First-principles data

SOGGA predicts that trigonal Mg₂LuAs₂ (P-3m1) has a lowest zone-centre optic mode frequency (negative when imaginary) of 126.4 cm-1. r2SCAN gives NaLuAs2O6 (R3) a lowest zone-centre optic mode frequency (negative when imaginary) of -104.8 cm-1, a relative permittivity ε_r (electronic contribution, averaged over directions) of 4.728 and a polarization-averaged long-wavelength refractive index of 2.175. PET-OMat-S (machine-learned potential) predicts that tetragonal TaCuSi₂ (P4/nmm) (in the HfCuSi₂ lattice) has a lowest zone-centre optic mode frequency (negative when imaginary) of 87.62 cm-1. PBEsol gives orthorhombic GeTe₂ (Fdd2) (-3% biaxial strain parallel to (001)) a lowest zone-centre optic mode frequency (negative when imaginary) of 12.63 cm-1. PET-OMat-S (machine-learned potential) gives FeB-type MnB (Pnma) (-2% biaxial strain in the (100) plane) a lowest zone-centre optic mode frequency (negative when imaginary) of 219.8 cm-1. SOGGA predicts that hexagonal LiAuSi₂ (P-6m2) (remark: doubtful) has a lowest zone-centre optic mode frequency (negative when imaginary) of 79.93 cm-1. rVV10 predicts that tetragonal CO₂ (P4₂/mnm) (under 4 GPa) has a lowest zone-centre optic mode frequency (negative when imaginary) of 144.5 cm-1. r2SCAN gives trigonal KInSe₂ (P-3m1) a lowest zone-centre optic mode frequency (negative when imaginary) of 87.35 cm-1, a relative permittivity ε_r (electronic contribution, averaged over directions) of 5.965 and a polarization-averaged long-wavelength refractive index of 2.442. PET-OMat-S (machine-learned potential) gives Sc2AgAl (P4/mmm) (on the lattice of Sc2CuAl) a lowest zone-centre optic mode frequency (negative when imaginary) of 136.6 cm-1. PBEsol gives orthorhombic TaW₃ (Immm) (-2% biaxial strain parallel to (001)) a lowest zone-centre optic mode frequency (negative when imaginary) of 138.4 cm-1. PET-OMat-S (machine-learned potential) gives tetragonal YPt₂Pd (P4/mmm) a lowest zone-centre optic mode frequency (negative when imaginary) of 109.9 cm-1. PET-OMat-S (machine-learned potential) gives orthorhombic Zr₂Co₂Cu (Immm) a lowest zone-centre optic mode frequency (negative when imaginary) of 128.3 cm-1. r2SCAN predicts that triclinic ZnIn₃AsSe₄ (P1) has a lowest zone-centre optic mode frequency (negative when imaginary) of 61.81 cm-1. PBEsol gives hexagonal SiSn (P6₃mc) a lowest zone-centre optic mode frequency (negative when imaginary) of 34.94 cm-1. rVV10 gives triclinic In₃Ga₃SeS₂Te₃ (P1) a lowest zone-centre optic mode frequency (negative when imaginary) of 42.74 cm-1. HSE06 gives Al5P3O3 (Pmm2) a lowest zone-centre optic mode frequency (negative when imaginary) of 93.34 cm-1.